According to PW6B95-D3(BJ)//ωB97X-D3(BJ), the gas-phase reaction W(CH3)6 + HCl → W(CH3)5Cl + CH4 (remark: the same calculation in ωB97M-V missed its lab check on transition metals' reaction enthalpies) has a reaction enthalpy at 298 K of -161.4 kJ/mol.
At the r²SCAN-D4//ωB97X-D3(BJ) level, the vapor-phase conversion of RhCl(CO) into RhHClF(CO) via HF oxidative addition (remark: the same calculation in ωB97M-V missed its lab check on transition metals' reaction enthalpies) shows a reaction enthalpy at 298 K of -58.6 kJ/mol.
According to r²SCAN-D4//ωB97X-D3(BJ), the gas-phase ligand-exchange reaction NbF5 + Ga(CH3)3 → Nb(CH3)F4 + Ga(CH3)2F (remark: not checked against measurements) has a reaction enthalpy at 298 K of 32.1 kJ/mol.
At the r²SCAN-D4//ωB97X-D3(BJ) level, the gas-phase ligand exchange Cu(P(CH3)3)(acac) + Zn(C2H5)2 → Cu(P(CH3)3)(C2H5) + Zn(C2H5)(acac) (acac: acetylacetonate) (remark: not checked against measurements) shows a reaction enthalpy at 298 K of 10.3 kJ/mol.
According to CCSD(T)//ωB97X-D3(BJ), the gas-phase protolysis SnCl2 + CH3SH → Sn(CH3S)Cl + HCl has a reaction enthalpy at 298 K of 29.2 kJ/mol.
According to r²SCAN-D4//ωB97X-D3(BJ), the formation of SiH2(CH3)(N(CH3)2) and BH2CH3 by gas-phase ligand metathesis of SiH(CH3)2(N(CH3)2) with BH3 (remark: not checked against measurements) has a reaction enthalpy at 298 K of -11.4 kJ/mol.
According to PBE0-D3(BJ)//ωB97X-D3(BJ), the insertion AlH(CH3)2(g) + GeH2(g) → AlH(GeH2CH3)(CH3)(g) has a reaction enthalpy at 298 K of -177.7 kJ/mol.
At the PBE0-D3(BJ)//ωB97X-D3(BJ) level, the gas-phase oxidative addition RhH(CO)3 + GeH4 → RhH2(GeH3)(CO)3 (remark: the same calculation in ωB97M-V missed its lab check on transition metals' reaction enthalpies) shows a reaction enthalpy at 298 K of -61.3 kJ/mol.
At the ωB97M-V//ωB97X-D3(BJ) level, the gas-phase reaction HfCp2Cl2 + SiH(OSiH3)3 → HfHCpCl2 + Si(OSiH3)3(cyclo[CHCHCHCHCH]) (second reactant: a molecular model of a hydride; surface modeled: silica) (remark: not checked against measurements) shows a reaction enthalpy at 298 K of 138.6 kJ/mol, a Gibbs energy of reaction at 100 °C and 1 bar of 131.1 kJ/mol, a Gibbs energy of reaction at 200 °C and 1 bar of 129.2 kJ/mol, a Gibbs energy of reaction at 300 °C and 1 bar of 127.4 kJ/mol and a Gibbs energy of reaction at 400 °C and 1 bar of 125.5 kJ/mol.